When L12 Cu3Au is calculated with r2SCAN, the mass density is 12.38 g/cm³, the energy relative to competing phases is -11 meV atom⁻¹, the cohesive energy (E_coh) is 3.81 eV per atom and the DOS at the Fermi level is 0.26 per eV per atom.
We ran r2SCAN on Tb2Tl (Pmmn) and found that its mass density is 10.25 g/cm³, its energy relative to competing phases is 12 meV atom⁻¹ and its DOS at the Fermi level is 0.45 per eV per atom.
We ran r2SCAN on Hf3ZrTc2 (P4/mmm) and found that its mass density is 11.92 g/cm³, its energy relative to competing phases is 11 meV atom⁻¹, its cohesive energy (E_coh) is 6.57 eV per atom and its DOS at the Fermi level is 0.89 per eV per atom.
We ran r2SCAN+rVV10 on As2Te2S (R-3m) and found that its mass density is 5.66 g/cm³, its energy relative to competing phases is 31 meV atom⁻¹ and its cohesive energy (E_coh) is 2.88 eV per atom.
When GaHf3N2 (P63/mmc) is calculated with PBEsol, the mass density is 12.66 g/cm³, the energy relative to competing phases is 26 meV atom⁻¹ and the DOS at the Fermi level is 0.41 per eV per atom.
When Ta5C4 (C2/m) is calculated with r2SCAN, the mass density is 14.53 g/cm³, the energy relative to competing phases is 25 meV atom⁻¹, the cohesive energy (E_coh) is 8.50 eV per atom and the DOS at the Fermi level is 0.27 per eV per atom.
When ZrTi2O6 (Pbcn) is calculated with r2SCAN, the mass density is 4.95 g/cm³, the energy relative to competing phases is 0 meV atom⁻¹ and the cohesive energy (E_coh) is 7.03 eV per atom. Experiment gives it a density of 4.77 g/cm³ (srilankite).
When La31Sb (Pm-3m) is calculated with r2SCAN, the mass density is 6.37 g/cm³, the cohesive energy (E_coh) is 3.95 eV per atom and the DOS at the Fermi level is 1.68 per eV per atom.